[Stillinger-Weber (force field)] CdHgS2 (R3m), external pressure of 4.5 GPa (remark: without LO-TO splitting): ω_max(Γ) = 396 1/cm
[hybrid DFT (HSE06)] Ba2FeAgO6 (Fm-3m) (remark: not the ground state; without LO-TO splitting): ω_max(Γ) = 443 1/cm
[PET-OMat-S (machine-learned potential)] wurtzite zinc telluride (P63mc), -0.75% uniaxial deformation along [11-20]: ΔE vs. the undeformed cell = 0.290 meV per atom, σ_uniaxial (tensile > 0) = -0.426 GPa
[DFT (PBEsol)] NbWTiC3 (P3m1): lowest optical-branch frequency at the BZ center (negative for an imaginary mode) = 77.87 1/cm
[r²SCAN+D3(BJ)] CsK3H4 (I4/mmm): lowest optical-branch frequency at the BZ center (negative for an imaginary mode) = 53.09 1/cm, average ε_∞ = 2.696, directionally averaged long-wavelength refractive index = 1.642, Δn (n_e − n_o) = -0.009
[optB88-vdW] SrAg2GaGe (Imm2) (remark: doubtful: it includes the strain energy of another functional's geometry): formation energy = -0.31 eV/atom
[r²SCAN+D3(BJ)] ZrVN2 (Pmma): atomic volume = 10.5 Å^3/atom
[hybrid DFT (HSE06)] Rb2PbCd2Se4 (C2/m), +1% uniaxial deformation along [010]: calculated smallest valence-to-conduction band gap at the same k-point = 2.599 eV
[DFT (r2SCAN)] Sc2HfN2 (Immm): lowest optical-branch frequency at the BZ center (negative for an imaginary mode) = 155.6 1/cm
[DFT (r2SCAN)] inverse Heusler Mn2RuSn: formation energy = -0.13 eV/atom
[DFT (PBEsol)] Mg8SnGe3 (Pm-3m): ρ = 3.276 g/cc, mean nearest-neighbour distance = 2.784 Å, lattice parameter a = 6.457 Å, average distance between Ge and its 8 nearest neighbours = 2.778 Å, average distance between Sn and its 8 nearest neighbours = 2.851 Å
[WC] SrMg4Sc (F-43m): bulk modulus = 36 GPa